Calculated properties

At the r²SCAN+rVV10 level, the band of the Si-O stretch of OH bonded to Si (mixed with the motion of the slab's own bonds; the lower in wavenumber of 2 such; one mode per cell) at the reacting site after the step O-H* + SiH3(NiPr2) → O-SiH3* + HNiPr2 on (101)-oriented alpha-cristobalite SiO2 with 4.9 Q3 Si-OH surface sites per nm² (supercell cross-section 1.6 nm²) (remark: such values missed their lab check in r2SCAN+rVV10; the product may have lower forms) shows a harmonic vibrational frequency of 940 cm⁻¹ and a harmonic frequency of the deuterated isotopologue (D replacing H) of 920 cm⁻¹.